Calculated properties

La2Ni3Si2, thin film exposing the (001) face, roughly 12 angstroms thick, using the ordered phase's crystallographic axes, outermost nickel atoms replaced by copper | DFT (PBEsol) | work function: 3.76 eV
BiScTe3 (R3m, no. 160), isolated sheet, 1L | rev-vdW-DF2 | calculated Eg^dir: 0.667 eV
TiNi3Al4 (I4/mmm, no. 139) | hybrid DFT (HSE06) | calculated band gap: 0.00 eV
Ti2VAu (P42/mmc, no. 131), Vac_V (q = 0), 32 atoms per supercell | PBEsol+DMFT | largest screened d-shell local moment in the paramagnetic phase: 1.634 μ_B | largest equal-time local magnetic moment of any d shell: 2.507 μ_B
H6Cu3NiO6Cl2 (R-3m, no. 166), V_Cu (q = 0), 36 atoms per supercell | GW (G₀W₀@r²SCAN) (remark: doubtful) | calculated widest band gap in the vicinity of the Fermi level: 2.102 eV | calculated ε(lowest unoccupied) − ε(highest occupied): 2.102 eV
Sr4Fe3IrSi4 (P-4m2, no. 115), V_Fe (q = 0) (site 1 of 3), supercell size: 24 atoms, reference: pure elements | DFT (r2SCAN) | defect formation energy: 0.86 eV
HfTaNbWSi2 (Cm, no. 8) | PET-OMAD-S (machine-learned potential) | atomic volume: 16.0 Å^3/atom
MgCd3Hf4Pt6 (Pm, no. 6) | hybrid DFT (HSE06) | atomic volume: 19.0 Å^3/atom